a-WO$_3$ surface (4.1 OH nm⁻²) representing the native oxide of tungsten, reaction O-H* + Ru(EtCp)2 → O-Ru(EtCp)* + EtCpH (Ru(EtCp)2 = bis(ethylcyclopentadienyl)ruthenium), 1.46 nm² cell; optB88-vdW//r²SCAN+rVV10 (remark: not checked against measurements; one patch of a glass that a learned potential made); ΔE, separated reactants → adsorbed products -0.72 eV; overall reaction energy, separated reactants to separated products 0.65 eV; desorption energy E$_{des}$ of the gas-phase product 1.37 eV